Computed values

Calculations on Ho2CCl2 (#166) with HSE06 (remark: 4f levels left out) yield a calculated band gap of 1.62 eV. With HSE06+D3, we obtain for Sb2Se3 (Pnma) a calculated band gap of 1.35 eV. In the lab, it shows a band gap of 1.15 eV. With HSE06, we obtain for TlAs (#12) a calculated band gap of 0.00 eV. Calculations on YAgCr2O8 (#82) with r2SCAN+U yield a calculated band gap of 1.45 eV. With HSE06+D3, we obtain for ilmenite-type TlSbO3 (#148) a calculated band gap of 3.35 eV. Calculations on CdAlBiTe (#29) with r²SCAN yield a calculated band gap of 0.63 eV. Calculations on AgZnGaS3 (#8) with DD-r2SCANH with spin-orbit coupling yield a calculated band gap of 2.33 eV. Calculations on SmI3·9H2O (#59) with HSE06+D3 (remark: 4f levels left out) yield a calculated band gap of 5.37 eV. Calculations on Ag2CdSnSe2S2 (#5) with HSE06 yield a calculated band gap of 1.00 eV. Calculations on SrPtIn (#62) with r2SCAN+rVV10 yield a calculated band gap of 0.00 eV. With r2SCAN+U, we obtain for CaNb4VO12 (P1) a calculated band gap of 0.54 eV. Calculations on GeSb4S7 (P-3m1) with r2SCAN+rVV10 yield a calculated band gap of 0.57 eV. Calculations on KMgH3 (Pm-3m) with DD-r2SCANH yield a calculated band gap of 5.07 eV. With G0W0 with spin-orbit coupling, we obtain for Hf(SO4)2 (hafnium disulfate) (#62) a calculated band gap of 7.51 eV. Calculations on BiGaTe (#62) with G0W0 with spin-orbit coupling yield a calculated band gap of 0.62 eV. With HSE06, we obtain for Ag3VO4 (I-42m) a calculated band gap of 1.99 eV. Calculations on Sc4Ga4O11 (#1) with HSE06 yield a calculated band gap of 2.84 eV. Calculations on Ba2CuUO6 (#87) with HSE06 yield a calculated band gap of 3.16 eV. Calculations on RbCO (#139) with DD-r2SCANH with spin-orbit coupling yield a calculated band gap of 5.26 eV. With PBEsol, we obtain for NiZr2N2 (I4/mmm) a calculated band gap of 0.00 eV. With HSEsol, we obtain for MgZn4Te5 (I-4) a calculated band gap of 2.42 eV. With HSE06, we obtain for AgZn2GaO4 (#121) a calculated band gap of 1.63 eV. With r2SCAN+rVV10, we obtain for Cd2ZnS3 (#36) a calculated band gap of 1.89 eV. With r2SCAN+rVV10, we obtain for Sr3Si2As4 (#15) a calculated band gap of 1.17 eV. Calculations on CaAl2O4 (P6322) with HSE06 yield a calculated band gap of 4.82 eV. Calculations on Mg3MoO6 (#146) with HSE06 yield a calculated band gap of 3.85 eV. With HSE06, we obtain for AgHg2GaTe4 (#121) a calculated band gap of 0.55 eV. Calculations on 1:2 ordered perovskite barium magnesium tantalum oxide with HSE06 yield a calculated band gap of 4.93 eV. With HSE06, we obtain for Zn2TiON2 (#36) a calculated band gap of 3.37 eV. Calculations on SrSnO2 (#59) with evGW0 yield a calculated band gap of 2.55 eV. Calculations on Pt3Se4 (#166) with r2SCAN+D4 yield a calculated band gap of 0.00 eV. Calculations on MoCoSi (#62) with r²SCAN yield a calculated band gap of 0.00 eV.